Computed values

We ran transition-state theory on r2SCAN+rVV10 on the etch step (*Si)2(*SiCl)SiCl → the surface without it + SiCl2(g) (SiCl2 leaving, with its neighbour's Cl) on mono-Cl-terminated Si(100)-(2×1) (one Cl bonded to each dimer atom) (1.18 nm² slab cell) (remark: this method missed its lab check on barriers; for the first to leave a perfect terrace; the products lie above the transition state) and found that its lg(k/s⁻¹) for passage over the barrier at 25 °C is -70.5, its lg(k/s⁻¹) for passage over the barrier at 250 °C is -33.8 and its lg(k/s⁻¹) for passage over the barrier at 600 °C is -14.3. When the reaction O-SiH(NMe2)2* → O-SiH2(NMe2)* + MeN=CH2 (β-hydride elimination; following O-H* + SiH(NMe2)3 → O-SiH(NMe2)2* + HNMe2; the grafted Si is bonded to one O of the surface) on amorphous SiO2 with 4.1×10¹⁴ OH/cm² (in-plane supercell area 1.45 nm²) is calculated with transition-state theory on rev-vdW-DF2//r2SCAN+rVV10 (remark: not checked against measurements; one patch of a glass that a learned potential made), the log10[k(100 °C)/s⁻¹] is -26.2, the log10[k(200 °C)/s⁻¹] is -18.2, the log10[k(300 °C)/s⁻¹] is -12.9 and the log10[k(400 °C)/s⁻¹] is -9.2.